First-principles data

crystal & method & remark & result \\
\hline
Zn$_{0.39}$Hf$_{0.27}$Sn$_{0.22}$Zr$_{0.12}$O$_{x}$ glass & r2SCAN+rVV10 & a learned potential made the glass & density 7.026 g/cm3; modulus of elasticity in tension 119 GPa; average cation coordination number 5.48; average bond length 2.065 Å; formation energy -2.55 eV/atom \\
Zr$_{0.58}$Hf$_{0.15}$Sc$_{0.14}$Ta$_{0.13}$O$_{x}$ glass & r2SCAN+rVV10 & a learned potential made the glass & density 6.332 g/cm3; modulus of elasticity in tension 137 GPa; average cation coordination number 6.35; average bond length 2.102 Å; formation energy -3.60 eV/atom \\
amorphous Zr68Hf16Y16 oxide & r2SCAN+rVV10 & a learned potential made the glass & density 6.110 g/cm3; modulus of elasticity in tension 139 GPa; average cation coordination number 6.54; average bond length 2.158 Å; formation energy -3.71 eV/atom \\
amorphous Al74Si26 oxide & r²SCAN & a learned potential made the glass & formation energy -3.051 eV/atom \\
Si-Ba-Al-O-N glass (cation ratio Si:Ba:Al = 56:31:13, N/(N+O) = 0.14) & r2SCAN+rVV10 & a learned potential made the glass & density 3.737 g/cm3; modulus of elasticity in tension 69.4 GPa; average cation coordination number 5.18; average bond length 2.220 Å; formation energy -2.87 eV/atom \\
SiCNH glass (atomic ratio Si:C:N:H = 52:7:19:22, 2.569 g/cc) & r2SCAN+rVV10 & a learned potential made the glass & modulus of elasticity in tension 146 GPa; average bond length 2.023 Å; formation energy -0.200 eV/atom; pressure (−Tr(σ)/3) 5.5 GPa \\
amorphous Zr57Ti37Ta6 oxide & r2SCAN with HSE06's shift & a learned potential made the glass & calculated E$_{g}$ (Tauc) 4.23 eV; index of refraction at 633 nm 2.266 \\
Nb$_{0.4}$Ta$_{0.3}$Ti$_{0.23}$Si$_{0.07}$O$_{x}$ glass & r²SCAN & a learned potential made the glass & static relative permittivity ε$_{r}$ 21.3 \\
Ge–Te–S glass (21 at.% Ge, 17.4 at.% Te and 61.6 at.% S) & a learned potential & - & density 3.098 g/cm3; atomic density (N) 32.63 atoms/nm³; average number of nearest neighbors per atom 2.444 \\
La$_{0.62}$Hf$_{0.19}$Mg$_{0.13}$Al$_{0.06}$O$_{x}$ glass & r²SCAN & a learned potential made the glass & static relative permittivity ε$_{r}$ 21.8 \\
Al$_{0.55}$Y$_{0.36}$Si$_{0.09}$O$_{x}$ glass & r²SCAN & a learned potential made the glass & formation energy -3.358 eV/atom \\
Si$_{0.68}$Al$_{0.16}$Zr$_{0.16}$O$_{x}$ glass & r²SCAN & a learned potential made the glass & static relative permittivity ε$_{r}$ 5.36 \\
Y$_{0.45}$Ta$_{0.24}$Ti$_{0.22}$Sc$_{0.09}$O$_{x}$ glass & r2SCAN+rVV10 & a learned potential made the glass & density 5.788 g/cm3; modulus of elasticity in tension 120 GPa; average cation coordination number 6.26; average bond length 2.151 Å; formation energy -3.56 eV/atom \\
amorphous As50Ge14Sb5Se31 & r2SCAN with HSE06's shift & a learned potential made the glass & index of refraction at 1550 nm 3.455 \\
Ga–Ge–Te glass (6 at.% Ga, 37 at.% Ge and 57 at.% Te) & r2SCAN+rVV10 & a learned potential made the glass & density 5.498 g/cm3; modulus of elasticity in tension 26.5 GPa; average number of nearest neighbors per atom 2.96; average bond length 2.709 Å; formation energy 0.00734 eV/atom \\
Ti$_{0.62}$Mg$_{0.38}$O$_{x}$ glass & r2SCAN with HSE06's shift & a learned potential made the glass & calculated E$_{g}$ (Tauc) 4.22 eV; index of refraction at 633 nm 2.170 \\